Calculated properties

ZrAgSn (Pnma) was studied in DFT-PBEsol, where its density equals 8.730 g/cm³, its mean distance to the nearest neighbour equals 2.796 Å, its lattice constant a equals 6.543 Å, its lattice constant b equals 4.575 Å, its lattice constant c equals 8.078 Å and its mean distance from the Ag site to its 10 nearest neighbours equals 2.987 Å.
As measured, unstrained Cr (bcc, Im-3m) has a density of 7.2 g/cm³. Within DFT-r2SCAN, bcc elemental chromium ((001) in-plane biaxial strain of -1%) is found to have a density of 7.809 g/cm³, a mean distance to the nearest neighbour of 2.431 Å, a shortest distance from Cr to its first shell of neighbours of 2.431 Å, a longest distance from Cr to its first shell of neighbours of 2.431 Å and a strain normal to the (001) plane of 0.602 %.
CdIn2GeP4 (I-42m) was studied in DFT-r2SCAN, where its density equals 4.642 g/cm³, its mean distance to the nearest neighbour equals 2.421 Å, its lattice constant a equals 5.835 Å, its lattice constant c equals 11.32 Å and its mean distance from the P site to its 4 nearest neighbours equals 2.505 Å.
Within DFT-PBEsol, AgTmS2 (R-3m) is found to have a density of 7.183 g/cm³, a mean distance to the nearest neighbour of 2.705 Å, a lattice constant a of 3.965 Å, a lattice constant c of 17.37 Å and a mean distance from the Ag site to its 6 nearest neighbours of 2.714 Å.
RbNaZnO2 (C2/c) was studied in DFT-HSE06, where its density equals 4.289 g/cm³, its mean distance to the nearest neighbour equals 2.249 Å, its lattice constant a equals 6.796 Å, its lattice constant b equals 10.04 Å, its lattice constant c equals 5.568 Å and its β of the conventional cell equals 123.0 °.
Within DFT-r2SCAN, Ca2Ir2Pb (Immm) is found to have a density of 9.732 g/cm³, a mean distance to the nearest neighbour of 2.767 Å, a lattice constant a of 4.314 Å, a lattice constant b of 5.934 Å, a lattice constant c of 8.954 Å and a mean distance from the Pb site to its 4 nearest neighbours of 2.773 Å.
Within DFT-HSE06, MgAg2SnTe4 (Aem2) is found to have a density of 5.345 g/cm³, a mean distance to the nearest neighbour of 2.774 Å, a lattice constant a of 9.183 Å, a lattice constant b of 9.212 Å and a lattice constant c of 12.77 Å.
Within DFT-r2SCAN, Zr6CoSe2 (P-62m) is found to have a density of 7.292 g/cm³, a mean distance to the nearest neighbour of 2.737 Å, a lattice constant a of 7.493 Å, a lattice constant c of 3.579 Å and a mean distance from the Co site to its 6 nearest neighbours of 2.561 Å.
Within DFT-r2SCAN, Co3RuNi4Si4 (Cm) is found to have a density of 7.800 g/cm³, a mean distance to the nearest neighbour of 2.302 Å, a lattice constant a of 10.28 Å, a lattice constant b of 7.399 Å, a lattice constant c of 8.681 Å and a β of the conventional cell of 126.3 °.
GdSH (P-6m2) was studied in DFT-PBEsol, where its density equals 7.015 g/cm³, its mean distance to the nearest neighbour equals 2.391 Å, its lattice constant a equals 3.745 Å, its lattice constant c equals 3.709 Å and its mean distance from the Gd site to its 3 nearest neighbours equals 2.162 Å.
Within DFT-r2SCAN, HfTiAsB (P63mc) is found to have a density of 8.338 g/cm³, a mean distance to the nearest neighbour of 2.408 Å, a lattice constant a of 3.434 Å, a lattice constant c of 12.17 Å and a mean distance from the B site to its 6 nearest neighbours of 2.353 Å.
LaInHgTe3 (Cmcm) was studied in DFT-HSE06, where its density equals 6.629 g/cm³, its mean distance to the nearest neighbour equals 3.017 Å, its lattice constant a equals 4.564 Å, its lattice constant b equals 15.35 Å, its lattice constant c equals 11.97 Å and its mean distance from the Hg site to its 4 nearest neighbours equals 2.862 Å.
Ru2PtNiSi4 (Amm2) was studied in DFT-r2SCAN, where its density equals 9.042 g/cm³, its mean distance to the nearest neighbour equals 2.388 Å, its lattice constant a equals 3.408 Å, its lattice constant b equals 6.036 Å, its lattice constant c equals 10.15 Å and its mean distance from the Ru site to its 11 nearest neighbours equals 2.679 Å.
TiWMoSe6 (P3m1) was studied in r²SCAN+rVV10, where its density equals 7.012 g/cm³, its mean distance to the nearest neighbour equals 2.538 Å, its lattice constant a equals 3.360 Å, its lattice constant c equals 19.41 Å and its mean distance from the Ti site to its 6 nearest neighbours equals 2.535 Å.
Within r²SCAN+D3(BJ), AuGaF5 (P4/n) is found to have a density of 6.033 g/cm³, a mean distance to the nearest neighbour of 1.855 Å, a lattice constant a of 6.984 Å, a lattice constant c of 4.082 Å and a mean distance from the Ga site to its 4 nearest neighbours of 1.783 Å.
Within DFT-r2SCAN, Y2OsPt3Si4 (P-4m2) is found to have a density of 10.47 g/cm³, a mean distance to the nearest neighbour of 2.564 Å, a lattice constant a of 4.127 Å, a lattice constant c of 9.924 Å and a mean distance from the Os site to its 4 nearest neighbours of 2.434 Å.
Within DFT-r2SCAN, CsSnBiBr6 (P312) is found to have a density of 3.915 g/cm³, a mean distance to the nearest neighbour of 2.979 Å, a lattice constant a of 7.583 Å, a lattice constant c of 8.005 Å and a mean distance from the Bi site to its 6 nearest neighbours of 2.882 Å.
Within r²SCAN+D3(BJ), Sb2S2Se (R-3m) is found to have a density of 5.111 g/cm³, a mean distance to the nearest neighbour of 2.728 Å, a lattice constant a of 3.931 Å, a lattice constant c of 28.16 Å and a mean distance from the Sb site to its 3 nearest neighbours of 2.667 Å.
Within DFT-r2SCAN, AlTi2BiO6 (I4mm) is found to have a density of 5.250 g/cm³, a mean distance to the nearest neighbour of 1.901 Å, a lattice constant a of 3.700 Å, a lattice constant c of 19.77 Å and a mean distance from the Al site to its 5 nearest neighbours of 1.895 Å.
Within DFT-HSE06, BaPb2GaO4F (I4/mcm) is found to have a density of 8.310 g/cm³, a mean distance to the nearest neighbour of 2.193 Å, a lattice constant a of 6.997 Å, a lattice constant c of 11.50 Å and a mean distance from the Pb site to its 8 nearest neighbours of 2.666 Å.
Within DFT-r2SCAN, Ga6InP6Sb (R3m) is found to have a density of 4.500 g/cm³, a mean distance to the nearest neighbour of 2.387 Å, a lattice constant a of 3.967 Å, a lattice constant c of 68.31 Å and a mean distance from the In site to its 4 nearest neighbours of 2.504 Å.
LiTcO4 (Cmcm) was studied in DFT-HSE06, where its density equals 3.419 g/cm³, its mean distance to the nearest neighbour equals 1.749 Å, its lattice constant a equals 5.755 Å, its lattice constant b equals 8.589 Å, its lattice constant c equals 6.635 Å and its mean distance from the Tc site to its 4 nearest neighbours equals 1.693 Å.
Cu5Al7 (Amm2) was studied in DFT-PBEsol, where its density equals 5.112 g/cm³, its mean distance to the nearest neighbour equals 2.543 Å, its lattice constant a equals 3.734 Å, its lattice constant b equals 5.508 Å, its lattice constant c equals 16.00 Å and its mean distance from the Cu site to its 12 nearest neighbours equals 2.661 Å.
Within DFT-r2SCAN, HfNb2N (Cmc21) is found to have a density of 10.07 g/cm³, a mean distance to the nearest neighbour of 2.183 Å, a lattice constant a of 3.011 Å, a lattice constant b of 16.59 Å, a lattice constant c of 4.994 Å and a mean distance from the Nb site to its first shell of neighbours of 2.201 Å.